Zr₂B (R3̄m, No. 166) | vdW-DF3-opt2 | calculated band gap 0.0 eV
α-V2O5 (Pmmn), -1.5% biaxial strain in the (100) plane | DFT-LDA (remark: doubtful: it relaxed to a cell whose proportions differ from the given one's by over 8%) | calculated band gap 1.2 eV [expt.: unstrained V2O5 (Pmmn): band gap = 2.2 eV]
SrAg₂In (F4̄3m, No. 216) | HISS | calculated band gap 0.0 eV
In2GaP3 (I-4m2), at 4 GPa | PBEsol0 | calculated band gap 2.5 eV
Sn₃S₄Se₂ (C2/m, No. 12) | HSE06+D3(BJ) | calculated band gap 1.6 eV
cubic MnZrF6 (Fm-3m) | DD-r²SCANH | calculated band gap 9.6 eV
Sn3SeTe2 (C2/m) | r²SCAN+SOC | calculated band gap 0.1 eV
MgTiRhGa (F4̄3m, No. 216) | evGW0@r²SCAN | calculated band gap 1.2 eV